Q: What does PBE0-D3(BJ)/SMD//B3LYP-D4 with no outer waters give for the aqueous conversion of [Al(OH)2(H2O)3]⁺ (trigonal bipyramidal, singlet) to [Al(OH)2(H2O)4]⁺ (octahedral, singlet) (balanced by liquid water) (remark: not checked against measurements)?
A: The ΔG° at 25 °C is 6.5 kJ mol⁻¹.

Task: estimate the r2SCAN-D4/SMD//B3LYP-D4 with no outer waters result for the aqueous conversion of [Zr(C3H2O4)2(H2O)4] (square antiprismatic, singlet, ligand bound by 4 carboxyl O) to [Zr(C3H2O4)2(H2O)3] (capped trigonal prismatic, singlet, ligand bound by 4 carboxyl O) (balanced by liquid water; ligand, in any protonation state: malonate) (remark: not checked against measurements).
Answer: ΔG° at 25 °C -4.2 kJ mol⁻¹

Q: What does LC-ωPBE-D3(BJ)/SMD//B3LYP-D4 with no outer waters give for the aqueous conversion of [Ge(HO2)(OH)3(H2O)] (trigonal bipyramidal, singlet, ligand bound by 1 O, protonated at O) to [Ge(HO2)(OH)3] (tetrahedral, singlet, ligand bound by 1 O, protonated at O) (balanced by liquid water; ligand, in any protonation state: peroxide) (remark: not checked against measurements)?
A: The ΔG° at 25 °C is -22.9 kJ mol⁻¹.

Task: estimate the PBE0-D3(BJ)/SMD//B3LYP-D4 with no outer waters result for the aqueous conversion of [Zn(CHO2)(H2O)5]⁺ (octahedral, singlet, ligand bound by 1 carboxyl O) to [Zn(CHO2)(H2O)4]⁺ (octahedral, singlet, ligand bound by 2 carboxyl O) (balanced by liquid water; ligand, in any protonation state: formate) (remark: not checked against measurements).
Answer: ΔG° at 25 °C 5.1 kJ mol⁻¹